Calculated properties

1. hydroxylated (0001) slab of hexagonal La2O3 bearing 10.0 OH per square nanometer of surface, reaction O-Zr(NEtMe)3* + H2O → O-Zr(NEtMe)2(OH)* + HNEtMe (co-reactant's ligand exchange; following O-H* + Zr(NEtMe)4 → O-Zr(NEtMe)3* + HNEtMe; the grafted Zr is bonded to one O and one OH of the surface), slab model with a 1.20 nm² lateral cell: r2SCAN+rVV10 (remark: the saddle covers only a later part of the step) transition-state interatomic distance of the Zr–O bond made in the reaction 2.30 Å, transition-state interatomic distance of the H–O bond made in the reaction 1.02 Å, transition-state interatomic distance of the H–N bond made in the reaction 2.17 Å, R(O-H) in the transition-state geometry, shorter of the two bonds broken 0.98 Å, transition-state interatomic distance of the O–H bond broken in the reaction, larger of two values 1.54 Å, transition-state interatomic distance of the Zr–N bond broken in the reaction 2.22 Å